HSE06 predicts that elemental silicon has a d(Si–Si) for the 4 nearest Si neighbours of 2.35 Å and a Si–Si bond-stretching force constant (4 nearest Si neighbours) of 8.1 eV/Å². PBEsol predicts that Cl impurity at the Σ7 (321)[-111] symmetric tilt grain boundary of face-centered cubic Cu (area per solute atom of 0.96 nm²) (remark: only its sign in r2SCAN was checked against measurements) has a change in ideal work of separation per segregant atom, Rice-Wang thermodynamic model, segregant remaining at its as-fractured site (negative if embrittling) of -2.37 eV. r²SCAN+rVV10 predicts that a shorted capacitor of polar (Pca21) Hf0.5Zr0.5O2 (111) between Ti(0001) electrodes (6 cation planes thick, ordered alloy, hcp Ti strained to fit the film, abrupt single-domain model, polarization counted from cubic fluorite, at the interface that the polarization points toward) (remark: not checked against measurements; the electrode is strained by up to 7.9%; an electrode reconstructed) has a density of atomic contacts across the interface between film-side Hf and electrode-side Ti of 17.7 per nm², a minimum distance between Hf in the film and Ti in the electrode of 2.85 Å and an interatomic distance averaged over Hf(film)···Ti(electrode) contacts of 3.32 Å. B3LYP-D4/C-PCM predicts that the 2nd intermediate of Si-Ge scission in SiGe wet etching (etchant NH3, water solvent, cluster model Si(GeH3)(OH)2-GeH3) (3 further explicit waters, etchant at 1 mol/L, associative path; at this point: with the bond broken and a new group on the center) has a silicon–germanium separation along the bond to the leaving group of 4.723 Å, an internuclear separation R(Si–N) of the new bond of 1.853 Å and an angle between the newly formed bond and the leaving-group bond of 49 degrees. CCSD(T)//ωB97X-D3(BJ) gives the gas-phase protolysis MoCl5 + CH3OH → Mo(CH3O)Cl4 + HCl (remark: the same calculation in ωB97M-V missed its lab check on transition metals' reaction enthalpies) an enthalpy of reaction at 298 K of -45.4 kJ/mol. HISS gives the •C≡Si3 defect near the Al2O3/4H-SiC(0001) interface (1.0 Å into the 4H-SiC from interface 2, the C face, (000-1), of 4H-SiC against Al2O3, total charge 0, reaction: among the atoms of C• + H2, a step that breaks C-H and Al-H and forms C-H, Al-H and Al-H) (remark: one path at one site in one model; the dangling bond's spin starts on another atom; an end point may not be fully relaxed; the path dips below its start; the same calculation in HSE06 missed its lab check) an energy difference between final and initial states, E_f − E_i of -0.59 eV. rev-vdW-DF2 predicts that substitutional vanadium at the Mo site with an adjacent H adatom in free-standing monolayer 2H-MoSe2 (remark: the same atoms are lower as another defect; a lower bound, as the guest's own compounds aren't counted; not checked against measurements) has a formation energy of the neutral defect in the Mo-rich limit, with V and H chemical potentials taken from bcc V and gaseous H2 of 0.72 eV and a formation energy of the neutral defect in the Se-rich limit, with V and H chemical potentials taken from bcc V and gaseous H2 of -1.13 eV. PBEsol at r²SCAN's lattice gives a complex of carbon on the oxygen site and zirconium on the hafnium site in monoclinic hafnium(IV) oxide (charge +3, at a 3-fold site of O, C1 symmetry, local vibrational mode: the 2nd highest of 2, mainly a stretch of O-C) (remark: its lab check passed, but had no case like this) a harmonic wavenumber ν̃ of 950 cm-1. scalar-relativistic Hartree-Fock gives a free pair of neutral yttrium and indium atoms (collision: head-on, energy: CM frame, electronic state: lowest found) (remark: not checked against measurements) a minimum internuclear distance at a collision energy of 1000 eV of 0.693 Å and a minimum internuclear distance at a collision energy of 3000 eV of 0.4876 Å. PBEsol on HSE06 geometries gives boron on the carbon site in 4H-carborundum in P63mc, #186 (4H polytype, charge 0, spin 1/2, on the quasi-cubic site of C, about C1 symmetry, nucleus: Si with 3 C at 1.87 to 1.91 Å and 1 B at 1.97 Å, 1.97 Å from the atom with the most spin) (remark: the isotropic part lacks core polarization) an isotropic ²⁹Si hyperfine parameter A_iso of -14.7 MHz and an anisotropic ²⁹Si hyperfine constant b (A∥ = a + 2b) of -10.9 MHz. transition-state theory on rev-vdW-DF2//r²SCAN+rVV10 predicts that the reaction Cl* + H* → HCl(g) (recombinative desorption) at neighbouring atoms of two dimers in one row (Si-Cl and Si-H) on H-terminated Si(001)-(2×1) apart from the reaction site, with one Sb atom in the nearest equivalent top-layer site not bonded to the reaction site (no H on Sb, 2.36 nm² surface cell) (remark: r2SCAN+rVV10 missed its lab check on barriers; the products lie above the transition state) has a decadic logarithm of the kinetic constant for passing over the barrier, k in s⁻¹, at 400 °C of -6.4, a decadic logarithm of the kinetic constant for passing over the barrier, k in s⁻¹, at 600 °C of -1.7, a decadic logarithm of the kinetic constant for passing over the barrier, k in s⁻¹, at 800 °C of 1.3 and a decadic logarithm of the kinetic constant for passing over the barrier, k in s⁻¹, at 1000 °C of 3.3. r²SCAN predicts that an O atom (bonded to 2 In and 1 Ga; 3.00 Å from the defect) at an O vacancy (charge 0; the missing O was bonded to 3 In and 1 Zn; nearest metals In at 1.7 Å, Zn at 1.7 Å, In at 2.3 Å, In at 2.6 Å and Ga at 3.6 Å) in amorphous InGaZnO4 (a-InGaZnO4) (remark: such values missed their lab check; a learned potential made the glass) has an oxygen-17 quadrupolar coupling C_Q of 5.67 MHz and a quadrupolar asymmetry of 0.10. LAK on r²SCAN geometries predicts that a Ga atom (neighbours O at 1.88, 1.88 and 1.92 Å; H at 1.66 Å; nearest metal In at 2.96 Å; 1.66 Å from the defect) at an O vacancy holding one H (charge 0; as H on metal; the missing O was bonded to 2 In, 1 Ga and 1 Zn; nearest metals Ga at 1.9 Å, In at 2.4 Å, Zn at 2.5 Å, In at 2.6 Å and In at 3.6 Å) in amorphous phase of In-Ga-Zn-O with 3:2:1 cation stoichiometry (remark: not checked against measurements; a learned potential made the glass; it may ionize in a larger cell; the isotropic part lacks core polarization; this form is never the stable one in HSE06) has a ⁶⁹Ga isotropic hyperfine coupling constant of -112 MHz, a gallium-69 principal hyperfine value of least magnitude of -73.0 MHz, a ⁶⁹Ga HFC tensor principal value of intermediate magnitude of -129 MHz and a ⁶⁹Ga HFC tensor principal value of greatest magnitude of -134 MHz. PBEsol ΔSCF on r²SCAN+rVV10 geometries predicts that an O atom (bonded to H and C) of gaseous formic acid (HCOOH) (isolated molecule) has an O 1s binding energy (referenced to the vacuum level, calibrated to one measured line) of 540.77 eV and an O 1s BE shift from O with 2 bonded H neighbors in H2O vapor of 0.87 eV. optB88-vdW//rev-vdW-DF2 gives splitting of chemisorbed SiCl3I into adsorbed SiCl3 and an iodine adatom on Si-terminated Mo3Si(110) (remark: the same calculation in rev-vdW-DF2 missed its lab check; DFT didn't follow the whole path) an apparent activation energy relative to the gas-phase reactant of -0.67 eV. r²SCAN-D4//ωB97X-D3(BJ) gives the abstraction reaction Hf(CH3O)4 + H → Hf(CH3O)3(HCHO) + H2 in the gas phase (remark: the same calculation in ωB97M-V missed its lab check on activation energies) a Δ‡H at 298 K (doublet PES, referenced to separated reactants) of -10.1 kJ/mol. PBEsol ΔSCF on HSE06 geometries predicts that an O atom (bonded to 1 Si at 1.60 Å and 1 Al at 1.72 Å with an angle of 161°; 2.2 Å into the amorphous SiO2 from the SiO2/Al2O3 interface nearest the channel's upper face) in a stack of Al2O3/SiO2 on Si(001) (remark: atoms' shifts narrowly missed their lab check; one small model of the interface) has an O 1s photoelectron peak shift in binding energy, zeroed at the mean line within the amorphous SiO2 film on the channel's upper side of -0.76 eV, an initial-state (IS) core-level shift ΔE_IS of O 1s, with the mean binding energy inside the amorphous SiO2 on the channel's top face taken as zero of -0.49 eV and a final-state (FS) part of the oxygen 1s photoemission shift, measured from the average line inside the amorphous SiO2 atop the channel of -0.27 eV. transition-state theory on ωB97M-V//r²SCAN+rVV10 gives Hf(NO3)4 adsorbed on a full inhibitor layer of acetic acid (bound by AcOH + OH* → C2H3O2* + H2O; 3.4 per nm²) on amorphous SiO2 with 4.1 OH/nm² (1.45 nm² surface unit cell, gas-phase pressure of 10 Pa) (remark: not checked against measurements; one patch of a glass that a learned potential made; the slab has a lower form; with estimated vibrations) a common logarithm of the fraction of sites occupied by the intact molecule at equilibrium at 250 °C, disregarding reactions of -1.9. r²SCAN predicts that a substitutional nitrogen impurity (N_O) in an amorphous oxide of In and Ga in the atomic ratio 1:2 (on a fourfold-coordinated O site with Ga (1.93, 1.95, 1.97 Å) and In (2.15 Å) neighbors in the pristine host) (remark: a learned potential made the glass; not checked against measurements, and a related check on crystals missed; a single hole may be bound too weakly; one site in one model; may include the glass's own relaxation; includes a lasting rearrangement of the glass) has a (+1/0) charge transition level below the CBM of 0.78 eV, a (0/-1) charge transition level below the CBM of 0.36 eV, a (+1/0) charge transition level above the VBM of 1.09 eV and a (0/-1) charge transition level above the VBM of 1.50 eV. ωB97M-V//r²SCAN+rVV10 with a CCSD(T) cluster correction gives the ligand transfer F* + SiCl4 → Cl* + SiFCl3, which hands Cl to a top Si atom (originally bonded to 3 N and 1 F) on β-Si3N4(0001) with F and NH coverages of 6.0 and 6.0 nm⁻², respectively (periodic surface cell, 1.50 nm² in area) (remark: not checked against measurements) a binding energy of the reactant on the surface before reaction (negative if bound) of -0.40 eV, a net reaction energy including product desorption, relative to the separated reactants of 0.09 eV, a reaction energy before product desorption, relative to the separated reactants of -0.36 eV and an energy change on desorption of the gaseous product of 0.44 eV. B2GP-PLYP-D3(BJ)//ωB97X-D3(BJ) gives the gas-phase dissociative electron attachment e⁻ + Co(CO)(NO)(SMe2) → Co(NO)(SMe2)⁻ + CO (remark: not checked against measurements) a thermochemical onset at 0 K of 1.70 eV. r²SCAN+rVV10 gives polar Pca2₁ HfO2 with anion-site N at 6.25% and charge-compensating O vacancies at 3.12% of the O sites (free of stress, Hf32O58N4 per cell, easiest unconstrained route found for 180° polarization switching in 32 formula units) a V‡ per cation site of 33.04 Å³ and a calculated E_g (at the transition state) of 4.00 eV. PBEsol predicts that rock salt GaN with Mg on 4.17% of the cation sites and Hf on 4.17% of the cation sites (stress-free, one quasi-random Ga44Mg2Hf2N48 cell) (remark: the same calculation in r2SCAN+rVV10 missed its lab check) has an energy relative to the wurtzite phase of 728.1 meV per formula unit. LDA predicts that polar orthorhombic (Pca21) Hf0.5Zr0.5O2 with Nb on 6.25% of the cation sites and N on 3.12% of the anion sites (stress-free, one quasi-random Hf15Zr15Nb2O62N2 cell, uniform polarization reversal with the polar and spacer layers swapping roles) (remark: not checked against measurements) has an E_reversed − E_initial (dopants fixed in place) of 4.8 meV per formula unit and a switched charge density along c divided by two (P_s) of 57.9 μC/cm2. ωB97X-D3(BJ) predicts that gaseous NbF5(NH3)⁻ (doublet, anion of: amminepentafluoroniobium) has a vibrational zero-point energy of 1.295 eV. r²SCAN gives a free-standing 2.22 nm thick (111) film of Ir in Fm-3m (10 atomic layers, 300 K, current along [1-21]) (remark: not checked against measurements) a ballistic conductance per unit width of 50.2 G₀/nm, a specific ballistic conductance G_b/A of 1.75 ×10¹⁵ S/m², a ballistic G/A as a fraction of the bulk value of 0.879 and a bulk-normalized conductivity (CRTA, same τ as bulk) of 0.736. HSE06 gives Ga on Hf's site in 1T-HfS2 in P-3m1 a d_NN(Ga–S) at q = +1 of 2.26 Å, a displacement of Ga from the lattice site in charge state +1 of 0.88 Å, a d_NN(Ga–S) at q = -1 of 2.47 Å and a displacement of Ga from the lattice site in charge state -1 of 0.01 Å. r²SCAN predicts that Al-doped Ge (Fd-3m, 3.4×10²⁰ cm⁻³, 0.781 at.% substitutional Al) (periodically repeated neutral dopants, lattice constants fixed at the undoped r2SCAN values, no SOC, L-point conduction band edge) (remark: the same calculation in HSE06 missed its lab check) has a band-filling shift of the absorption edge for as many holes in the rigid bands of the dopant-free host of 0.421 eV, a hole optical mass from rigid-band filling of the pure host to the same carrier concentration of 0.267 m0 and a rigid-band unscreened plasma energy of the pristine host at equal hole density of 1.33 eV. optB88-vdW//rev-vdW-DF2 predicts that scission of SiF2I* into SiF2* and I* on the (011) face of IrSi terminated by Si (axes b < a < c) (remark: the same calculation in rev-vdW-DF2 missed its lab check) has a reaction barrier measured from the adsorbed reactant of 0.09 eV. r²SCAN+rVV10 predicts that interstitial F at the coincidence interface of Si-terminated CoSi2(111) with two sheets of graphene (solute coverage of one atom per 1.10 nm², surface unit cells matched 3:7, relative rotation 10.9°, 0.1% and 0.1% strain on graphene) (remark: not checked against measurements; an idealized interface, with no sites tried inside the graphene) has an E_seg,min (bulk interstitial reference in CoSi2, negative = bound) of -3.92 eV. r²SCAN+rVV10 gives strontium- and tin-codoped wurtzite GaN, with 8.33% and 8.33% of cation sites occupied, respectively (zero stress, single Ga40Sr4Sn4N48 SQS, homogeneous polarization switching via the nonpolar h-BN-like phase) a mean anion displacement relative to the cations of 1.283 Å and an effective anion charge averaged over the switching path of -2.98 e. HSE06 + transition-state theory with a kT/h prefactor gives near-interface oxygen vacancy in a-HfO2/a-SiO2 (0.8 Å into the amorphous SiO2 from interface 1, total charge +1, reaction: H in the O vacancy → the vacancy + H on a nearby anion) (remark: one path at one site in one model; not checked against measurements) a log10 k_f (k_f in s⁻¹, ZPE-corrected) at 125 °C of 0.0, a log10 k_f (k_f in s⁻¹, ZPE-corrected) at 400 °C of 5.5, a zero-point-corrected log10 of the reverse reaction rate in s⁻¹ at 125 °C of -7.8 and a zero-point-corrected log10 of the reverse reaction rate in s⁻¹ at 400 °C of 0.9.